First-principles data

crystal & space group & system & theory & remark & result \\
\hline
m-zirconia & - & Ca–La defect pair (CaZr–LaZr) & HSE06 & the host may rearrange around Ca_Zr–La_Zr(0) & metastable transition level ε(+/0) measured from the VBM 0.31 eV; metastable transition level ε(+/0) measured down from the CBM 4.89 eV \\
monoclinic HfO2 & P21/c & S on O's site next to Sc on Hf's site & r²SCAN & a level of S_O–Sc_Hf may be missing & metastable transition level ε(4+/3+) measured from the VBM 0.09 eV; metastable transition level ε(3+/2+) measured from the VBM 1.18 eV; metastable transition level ε(2+/+) measured from the VBM 0.63 eV; metastable transition level ε(+/0) measured from the VBM 1.96 eV; metastable transition level ε(0/-) measured from the VBM 1.15 eV \\